Computed values

Within r2SCAN shifted to the HSE06 gap, Tl2PbMo2O8 (space group R-3m) is found to have an ordinary refractive index at 589 nm of 2.23 and a refractive index nc at 589 nm of 2.21.
CaInUCl6 (space group P-31c) was studied in r2SCAN+U shifted to the HSE06 gap, where its ordinary refractive index at 589 nm equals 1.84 and its refractive index nc at 589 nm equals 1.82.
CdMn5Br12 (space group No. 12) was studied in r2SCAN+U+rVV10 shifted to the HSE06 gap, where its RI (λ = 589 nm, ⊥ ab plane) equals 1.97, its RI at 589 nm (along a) equals 2.02 and its index of refraction for b-polarized light (589 nm) equals 2.02.
Ga2Te2Se (space group Cc) was studied in r2SCAN+rVV10 shifted to the HSE06 gap, where its index of refraction for 589 nm light polarized perpendicular to the bc-plane equals 3.18, its index of refraction for b-polarized light (589 nm) equals 3.24 and its refractive index nc at 589 nm equals 3.32.
RbGaUCl6 (space group No. 163) was studied in r2SCAN+U shifted to the HSE06 gap, where its ordinary refractive index at 589 nm equals 1.75 and its refractive index nc at 589 nm equals 1.69.
Within r2SCAN shifted to the HSE06 gap + SOC, Rb2MgPo2 (space group Ibam) is found to have a RI at 589 nm (along a) of 2.49, an index of refraction for b-polarized light (589 nm) of 2.52 and a refractive index nc at 589 nm of 2.58.
Within r2SCAN+U+rVV10 shifted to the HSE06 gap, TlCdFe2Br8 (space group P1) is found to have a refractive index n at 49° from [010] (λ = 589 nm) of 2.11, a refractive index n at 53° from [010] (λ = 589 nm) of 2.15 and a 589 nm refractive index for polarization 42° off the c-axis of 2.20.
Ba2AgNi3F12 (space group No. 12) was studied in r2SCAN+U shifted to the HSE06 gap, where its n(589 nm) nearly ⊥ ab equals 1.48, its index of refraction for b-polarized light (589 nm) equals 1.48 and its principal refractive index at 589 nm (3° from a) equals 1.70.
C11H15N5S (space group No. 2) was studied in r2SCAN+rVV10 shifted to the HSE06 gap, where its 589 nm refractive index for polarization 52° off the c-axis equals 1.64, its refractive index n at 29° from [010] (λ = 589 nm) equals 1.79 and its principal refractive index at 589 nm (21° from a) equals 1.94.
KVMoF6 (space group P312) was studied in r2SCAN+U shifted to the HSE06 gap, where its ordinary refractive index at 589 nm equals 1.51 and its refractive index nc at 589 nm equals 1.47.
Within r2SCAN+U+rVV10 shifted to the HSE06 gap, CrO(AsO4) (space group P21/c) is found to have a 589 nm refractive index for polarization 30° off the c-axis of 2.19, a principal refractive index at 589 nm (15° from a) of 2.20 and an index of refraction for b-polarized light (589 nm) of 2.26.
Within r2SCAN shifted to the HSE06 gap, Li3AlSb2 (space group Ibam) is found to have a RI at 589 nm (along a) of 3.86, an index of refraction for b-polarized light (589 nm) of 3.66 and a refractive index nc at 589 nm of 4.34.
C12H8INO2 (space group Fdd2) was studied in r2SCAN+rVV10 shifted to the HSE06 gap, where its RI at 589 nm (along a) equals 1.66, its index of refraction for b-polarized light (589 nm) equals 1.99 and its refractive index nc at 589 nm equals 2.77.
Within r2SCAN shifted to the HSE06 gap, Cu2V2O7 (space group No. 15) is found to have an index of refraction at 589 nm approximately perpendicular to the bc-plane of 2.14, an index of refraction for b-polarized light (589 nm) of 2.63 and a 589 nm refractive index for polarization 3° off the c-axis of 2.69. When it is measured, the refractive index is 2.055 (β, at 589 nm).
C10H10Br6N2O2U (space group No. 2) was studied in r2SCAN+rVV10 shifted to the HSE06 gap, where its principal refractive index at 589 nm (26° from a) equals 1.69, its refractive index n at 47° from [010] (λ = 589 nm) equals 1.85 and its refractive index n at 43° from [010] (λ = 589 nm) equals 2.00.
Tl5PS4F2 (space group No. 38) was studied in r2SCAN+rVV10 shifted to the HSE06 gap, where its RI at 589 nm (along a) equals 2.78, its index of refraction for b-polarized light (589 nm) equals 2.82 and its refractive index nc at 589 nm equals 2.68.
Within r2SCAN+rVV10 shifted to the HSE06 gap, Rb3Y2SbTe6 (space group No. 12) is found to have a RI (λ = 589 nm, ⊥ ab plane) of 2.87, an index of refraction for b-polarized light (589 nm) of 3.42 and a RI at 589 nm (along a) of 3.42.
Within r2SCAN shifted to the HSE06 gap, CsKPoO3 (space group No. 164) is found to have an ordinary refractive index at 589 nm of 1.89 and a refractive index nc at 589 nm of 1.78.
Within r2SCAN shifted to the HSE06 gap + SOC, AlPoCl (space group No. 58) is found to have a RI at 589 nm (along a) of 2.57, an index of refraction for b-polarized light (589 nm) of 2.37 and a refractive index nc at 589 nm of 2.96.
Cs2Ba2PuO6 (space group C2/m) was studied in r2SCAN shifted to the HSE06 gap, where its n(589 nm) nearly ⊥ ab equals 1.83, its principal refractive index at 589 nm (23° from a) equals 1.90 and its refractive index n at 22° from [010] (λ = 589 nm) equals 1.93.
Within r2SCAN+U+rVV10 shifted to the HSE06 gap, TlCuCoCl6 (space group No. 1) is found to have a refractive index n at 27° from [010] (λ = 589 nm) of 2.00, a 589 nm refractive index for polarization 44° off the c-axis of 1.99 and a principal refractive index at 589 nm (20° from a) of 2.14.
Cd3Te2Se (space group No. 9) was studied in r2SCAN+rVV10 shifted to the HSE06 gap, where its 589 nm refractive index for polarization 4° off the c-axis equals 2.88, its index of refraction at 589 nm approximately perpendicular to the bc-plane equals 2.89 and its index of refraction for b-polarized light (589 nm) equals 2.90.
Ca2La2MgTi3O12 (space group No. 1) was studied in r2SCAN shifted to the HSE06 gap, where its refractive index n at 38° from [010] (λ = 589 nm) equals 2.21, its index of refraction at 589 nm approximately perpendicular to the bc-plane equals 2.23 and its 589 nm refractive index for polarization 38° off the c-axis equals 2.24.
CsCO2N6 (space group No. 14) was studied in r2SCAN shifted to the HSE06 gap, where its index of refraction for b-polarized light (589 nm) equals 1.60, its index of refraction for 589 nm light polarized perpendicular to the bc-plane equals 1.73 and its refractive index nc at 589 nm equals 1.87.